DFT results

formula & case & method & remark & result \\
\hline
clean W(110) surface & Cl atom (in Cl3Mo; bonded to Mo, and to W of the surface) of the adsorbed product of the step MoCl4* → MoCl3* + Cl* (earlier: MoCl5 dissociates at its bond to Cl), θ = 0.88 nm⁻² & r2SCAN on r2SCAN+rVV10 geometries & the product may have lower forms & net Bader charge of the chlorine atom in the ground state -0.61 e; final-state partial charge on Cl from Bader analysis, including the charge of the core hole -0.06 e; adsorbate Bader electron gain in the core-hole state (overstates charge transfer) 0.72 \\
bare alpha-Al2O3 (0001) & Cl atom (bonded to Zr, and to Al of the surface; Cl-Zr 2.58 Å, Cl-surface Al 2.29 Å) of intact adsorbed ZrCl4, θ = 0.73 nm⁻² & r2SCAN on r2SCAN+rVV10 geometries & - & net Bader charge of the chlorine atom in the ground state -0.73 e; final-state partial charge on Cl from Bader analysis, including the charge of the core hole 0.02 e; adsorbate Bader electron gain in the core-hole state (overstates charge transfer) 0.20 \\
clean Ru(0001) surface & Cl atom (in ClSi; bonded to Si) of reacted Si2Cl6 (split into ClSi (on Ru), 3 × Cl (on Ru) and Cl2Si (on Ru)), θ = 0.99 nm⁻² & r2SCAN on r2SCAN+rVV10 geometries & other products may be lower & net Bader charge of the chlorine atom in the ground state -0.74 e; final-state partial charge on Cl from Bader analysis, including the charge of the core hole -0.07 e; adsorbate Bader electron gain in the core-hole state (overstates charge transfer) 1.02 \\
silicon (100) surface in the 2×1 reconstruction with one chlorine atom bonded to each dimer atom & surface Cl atom (bonded to Al of the adsorbate; 2.5 Å above the adsorbate-free surface's top heavy atom) beside reacted AlMe2Cl (split into CH3AlCl2 (with Cl from the slab, with no bond to the surface) and CH3 (on Si)), θ = 0.85 nm⁻² & r2SCAN on r2SCAN+rVV10 geometries & other products may be lower & net Bader charge of the chlorine atom in the ground state -0.81 e; final-state partial charge on Cl from Bader analysis, including the charge of the core hole 0.02 e \\
silanol-terminated SiO2 (α-cristobalite, (101) face) with 4.9 single ≡Si–OH sites per nm² & Cl atom (bonded to Hf; accepting an H bond from O; Cl-Hf 2.41 Å; one of 2 alike) of intact adsorbed HfCl4, θ = 0.61 nm⁻² & r2SCAN on r2SCAN+rVV10 geometries & - & net Bader charge of the chlorine atom in the ground state -0.66 e; final-state partial charge on Cl from Bader analysis, including the charge of the core hole 0.06 e; adsorbate Bader electron gain in the core-hole state (overstates charge transfer) 0.10 \\